Computed values

Within r2SCAN+rVV10, Cmcm TaB(111) on R-3c LaAlO3(10-14) is found to have a shortest interfacial contact distance of 2.00 Å and an interfacial dipole shift of 0.87 eV. a TiN(100)/ScNiSb(100) stack was studied in r2SCAN+rVV10, where its shortest interfacial contact distance equals 1.82 Å and its interfacial dipole shift equals -0.78 eV. Within r2SCAN+rVV10, a ZrRu(100)/RuIn3(100) stack is found to have a shortest interfacial contact distance of 2.70 Å and an interfacial dipole shift of -0.29 eV. Fd-3m TiW(110) [bcc (110)] on Fd-3m La2Hf2O7(110) was studied in r2SCAN+rVV10, where its shortest interfacial contact distance equals 1.92 Å and its interfacial dipole shift equals 1.83 eV. Within r2SCAN+rVV10, Fm-3m CoSi2(110) on Pnna SnWO4(010) is found to have a shortest interfacial contact distance of 2.41 Å and an interfacial dipole shift of 0.99 eV. Within r2SCAN+rVV10, a NbPd3(001)/rhombohedral LaAlO3(01-12) stack is found to have a shortest interfacial contact distance of 1.92 Å. Within r2SCAN+rVV10, a Hf2Te(100)/LaYO3(110) stack is found to have a shortest interfacial contact distance of 2.03 Å and an interfacial dipole shift of 2.93 eV. Within r2SCAN+rVV10, a NiSb(10-10)/tetragonal HfO2(001) stack is found to have a shortest interfacial contact distance of 2.74 Å and an interfacial dipole shift of -0.54 eV.